Formula & Symmetry & Theory & Result \\
\hline
Pt$_{6}$Cu$_{5}$Al & Cmmm & DFT-r2SCAN & Fermi-level density of states g(E$_{F}$) in the presence of SOC 0.44 per eV per atom; SOC-corrected cohesive energy 4.85 eV per atom \\
Pt$_{3}$AuSn$_{6}$ & R$\bar{3}$m & DFT-r2SCAN & Fermi-level density of states g(E$_{F}$) in the presence of SOC 0.28 per eV per atom \\
SrZnSn & P6$_{3}$/mmc & DFT-r2SCAN & Fermi-level density of states g(E$_{F}$) in the presence of SOC 0.13 per eV per atom \\
ordered Ba$_{0.5}$Ca$_{0.5}$AuGa & P$\bar{3}$m1 & DFT-r2SCAN & Fermi-level density of states g(E$_{F}$) in the presence of SOC 0.77 per eV per atom \\
Ta$_{2}$MnRh & P4/mmm & DFT-r2SCAN & Fermi-level density of states g(E$_{F}$) in the presence of SOC 0.62 per eV per atom; SOC-corrected cohesive energy 6.11 eV per atom \\
TaVS4 & P2/m & r²SCAN+rVV10 & Fermi-level density of states g(E$_{F}$) in the presence of SOC 0.30 per eV per atom; SOC-corrected cohesive energy 5.31 eV per atom \\
ScPtIn & Pnma & DFT-r2SCAN & Fermi-level density of states g(E$_{F}$) in the presence of SOC 0.46 per eV per atom \\
Cu$_{3}$TeS$_{4}$ & Pmn2$_{1}$ & DFT-r2SCAN & Fermi-level density of states g(E$_{F}$) in the presence of SOC 0.69 per eV per atom \\
Ca$_{2}$Pt$_{3}$AuGe$_{4}$ & P$\bar{4}$m2 & DFT-r2SCAN & Fermi-level density of states g(E$_{F}$) in the presence of SOC 0.36 per eV per atom \\
Pd$_{8}$CuBi$_{2}$ & C2/m & DFT-r2SCAN & Fermi-level density of states g(E$_{F}$) in the presence of SOC 0.49 per eV per atom \\
BaPt$_{3}$GeP & Cmcm & DFT-r2SCAN & Fermi-level density of states g(E$_{F}$) in the presence of SOC 0.34 per eV per atom \\
Hf$_{3}$CoNi$_{2}$Al$_{3}$ & P$\bar{6}$2m & DFT-r2SCAN & Fermi-level density of states g(E$_{F}$) in the presence of SOC 0.56 per eV per atom; SOC-corrected cohesive energy 5.34 eV per atom \\
YPtCu & Cmcm & DFT-r2SCAN & Fermi-level density of states g(E$_{F}$) in the presence of SOC 0.43 per eV per atom; SOC-corrected cohesive energy 5.22 eV per atom \\
Mg4NiIr & P4/mmm & DFT-r2SCAN & Fermi-level density of states g(E$_{F}$) in the presence of SOC 0.36 per eV per atom; SOC-corrected cohesive energy 3.16 eV per atom \\
La$_{2}$Cu$_{4}$GaSn$_{3}$ & P$\bar{4}$m2 & DFT-r2SCAN & Fermi-level density of states g(E$_{F}$) in the presence of SOC 0.38 per eV per atom \\
PaRu$_{2}$Au & P4/mmm & DFT-r2SCAN & Fermi-level density of states g(E$_{F}$) in the presence of SOC 0.74 per eV per atom \\